Calculated properties

## LaScAl2O6 (P-3m1)
r²SCAN results
electron effective mass: 2.33 m0